DFT results

According to r²SCAN, monoclinic La₂MgIr₂ (space group No. 15) has a Re(ε) at 633 nm of 2.9 and an absorptive part ε_2 of the complex permittivity for 633 nm light of 20.
According to r²SCAN, orthorhombic SrCu₂Ga₃ (space group No. 63) (remark: metallic, and in good metals electrons carry most of the heat) has a Pugh ratio (K/G) of 1.59, a v_l of 4.70 km s⁻¹, a transverse sound velocity of 2.75 km s⁻¹, an average elastic wave velocity v_m of 3.05 km s⁻¹, a Debye characteristic temperature of 347 K and an amorphous limit of the lattice thermal conductivity of 0.83 W/(m K).
At the r²SCAN level, tetragonal Y₂Cu₄P₅ (space group No. 139) shows a ħω_p (intraband, unscreened) of 4.01 eV, an unscreened plasma energy (minimum over polarisation directions) of 1.25 eV, a lowest plasmon energy of 17.84 eV, an α_s (opaque sample) of 45 %, a daylight transmission at 10 nm thickness of 38 % and a width of the hyperbolic frequency range of 0.00 eV.
At the r²SCAN + spin-orbit coupling level, Li3AgS2 (space group Ibam) shows a valence-band spin splitting Δ_v of 0.00 meV, a valence-band spin-splitting coefficient α of 0.00 eV Å, a spin-splitting energy ΔE (CB) of 0.00 meV and a spin-splitting parameter α of the conduction band of 0.00 eV Å.
At the r²SCAN level, rhombohedral MgSc₂HfO₆ (space group No. 146) shows an elastic constant C11 of 315 GPa, an elastic constant C12 of 146 GPa, an elastic constant C13 of 104 GPa, an elastic constant C33 of 258 GPa, an elastic constant C44 of 84.7 GPa and an elastic constant C14 of 13.4 GPa.
At the r²SCAN level, HfNbAl6 (space group P4/mmm) shows a Re(ε) at 633 nm of 13 and an absorptive part ε_2 of the complex permittivity for 633 nm light of 24.
At the r²SCAN level, tetragonal Ag₂MnInS₄ (space group No. 82) shows a volume magnetization μ_0M of 0.25 T and a spin polarisation at the Fermi level of 100 %.
According to r²SCAN+rVV10 shifted to the HSE06 gap, LaMnInTe3 (space group Cmcm) has a static index of refraction (electronic only) of 3.03, an ε_∞ of 9.16, an index of refraction n for 589 nm light of 3.81, a long-wavelength Δn of 0.169, a birefringence at a wavelength of 589 nm of 0.383 and an energy at which direct absorption first reaches 1 per micrometre of 1.74 eV.
According to HSE, rhombohedral BS (space group No. 160) has a calculated direct band gap of 4.24 eV and a calculated band gap including spin-orbit coupling of 2.94 eV. Experiment gives BS (rhombohedral (r-BS), R-3m) an optical gap of 3.1 eV (powder, absorption onset at 400 nm, p-type, UV-vis absorption).
At the HSE level, monoclinic Na₃AlCr₂Se₆ (space group No. 12) shows a calculated direct band gap of 1.99 eV.
According to r²SCAN+rVV10, triclinic C₂₈H₄₀Cl₄N₂Nb (space group No. 1) has a mean N Bader volume of 11.3 Å^3, a mean H Bader volume of 6.8 Å^3, a mean Nb Bader volume of 11.3 Å^3, a mean C Bader volume of 9.4 Å^3 and a mean Cl Bader volume of 30.9 Å^3.
At the r²SCAN level, orthorhombic La₃Zn₃Ge₂ (space group No. 63) shows a density of states at the Fermi level of 0.59 per eV per atom.
According to r²SCAN, Ni4AuS8 (space group F-43m) has a λ at the reflectance dip of 510 nm and a R_min at the reflectivity dip of 38 %.
At the r²SCAN level, orthorhombic Ca₂Zn₂Ge₃ (space group No. 63) shows a mean Ca Bader volume of 14.2 Å^3, a mean Zn Bader volume of 16.6 Å^3 and a mean Ge Bader volume of 26.7 Å^3.
According to r²SCAN+rVV10 shifted to the HSE06 gap, triclinic C₁₆H₁₃ClFN₃O₂S (space group No. 2) has a static index of refraction (electronic only) of 1.90, an ε_∞ of 3.61, an index of refraction n for 589 nm light of 2.06, a long-wavelength Δn of 0.634, a birefringence at a wavelength of 589 nm of 0.951 and an energy at which direct absorption first reaches 1 per micrometre of 2.83 eV.
According to r²SCAN, ZrPt9In2 (space group P4/mmm) has an intraband plasma frequency of 3.58 eV, an RMS Fermi velocity of 3.73 ×10⁵ m/s, a ρλ of 16.0 ×10⁻¹⁶ Ω m², a lowest plasma frequency ω_p of 3.44 eV, a maximum Drude plasma frequency of 3.65 eV and a resistivity × MFP along the best axis of 15.1 ×10⁻¹⁶ Ω m².
At the r²SCAN level, YCo5Ga7 (space group Imm2) (remark: metallic, and in good metals electrons carry most of the heat) shows a Pugh ratio (K/G) of 1.76, a v_l of 5.38 km s⁻¹, a transverse sound velocity of 3.06 km s⁻¹, an average elastic wave velocity v_m of 3.40 km s⁻¹, a Debye characteristic temperature of 420 K and an amorphous limit of the lattice thermal conductivity of 1.1 W/(m K).
At the r²SCAN+U shifted to the HSE06 gap level, triclinic Cu₂Co(AsO₄)₂ (space group No. 2) shows a static index of refraction (electronic only) of 1.90, an ε_∞ of 3.60, an index of refraction n for 589 nm light of 1.95, a long-wavelength Δn of 0.151, a birefringence at a wavelength of 589 nm of 0.187 and a constringence of 22.
At the r²SCAN level, orthorhombic YRhSn (space group No. 62) shows an absorption cross section per particle volume (C_abs/V) for a small sphere immersed in water, 400 to 700 nm of 17 μm²/μm³ and an absorption cross section per particle volume (C_abs/V) for a small sphere immersed in water, 700 to 1350 nm of 7.2 μm²/μm³.
According to r²SCAN+rVV10, orthorhombic Cs₃MnS₃ (space group No. 64) has a largest sphere-integrated spin magnetisation of 3.36 μB and an energy by which the best altermagnetic configuration is favored over the best non-altermagnetic one of -168 meV per magnetic atom.
At the r²SCAN level, trigonal FeZnSb₂ (space group No. 164) shows a calculated band gap including spin-orbit coupling of 0.00 eV.
According to HSE, Li8ScO6 (space group R-3) has a calculated VBM–CBM gap of 0.00 eV.
At the r²SCAN+rVV10 level, triclinic C₁₃H₁₀Cl₂N₂PtS (space group No. 2) shows a calculated minimum direct band gap with spin-orbit coupling of 1.55 eV.
According to r²SCAN, tetragonal LuFe₄Al₈ (space group No. 139) has a Bader partial charge averaged over Lu sites of 1.51 e, a Bader partial charge averaged over Fe sites of -2.13 e and a Bader partial charge averaged over Al sites of 0.88 e.